AlInGa2P3As [Pm]
functional: LDA
theoretical band gap: 0.88 eV

rhombohedral bismuth aluminum sulfide BiAlS3 [R3c, rhombohedral], at 0.5 GPa
functional: PBE0
theoretical band gap: 2.65 eV

aluminum nitride AlN, +3% uniaxial strain along [11-20]
functional: revPBE+D3(BJ)
theoretical band gap: 4.26 eV
expt.: unstrained AlN (2H, P63mc): band gap = 6.2 eV (direct)

tetragonal strontium lanthanum indium oxide SrLaInO4 [I4mm, tetragonal]
functional: GW (G₀W₀@PBE)
theoretical band gap: 4.43 eV